Calculated properties

With r²SCAN, we obtain for Cs5CBr4 (P-1) an energy of formation of -1.57 eV/atom.
With r²SCAN, we obtain for YRuBO5 (P-1) a largest atomic moment of 0.90 μB, a magnetisation of 0.00 T and a lead of parallel spins over the best other order of -98 meV per magnetic atom.
With r²SCAN+rVV10, we obtain for Co2NbTe6 (#12) a volume of 25.2 Å³/atom.
Calculations on AgLa3O5 (#214) with r²SCAN yield a calculated least direct gap of 2.91 eV.
Calculations on Sb2SiTe5 (P-1) (no spin) with r²SCAN+rVV10 yield a volume of 32.7 Å³/atom.
Calculations on FeInNiO5Zn (#156) with r²SCAN+U yield a volume of 11.4 Å³/atom.
With r²SCAN+rVV10, we obtain for Al2Sn3N4 (R3m) a density of 5.96 g/cm³, an energy above competing phases of 88 meV/atom, a cohesive energy of 4.79 eV/atom and a states at Fermi level of 0.11 per eV per atom.
With r²SCAN, we obtain for InMgO2 (#139) a net moment of 0.00 μB/atom.
With r²SCAN, we obtain for the (10-10) AlCrV surface (#164) a surface energy of 2.24 J/m2.
With r²SCAN, we obtain for MnAl2Si (P42/mnm) a volume of 15.1 Å³/atom.
With r²SCAN+rVV10, we obtain for LiO6VW (#2) an energy of formation of -2.45 eV/atom.
With r²SCAN, we obtain for Be4CaMgP4 (#119) an energy of formation of -0.65 eV/atom.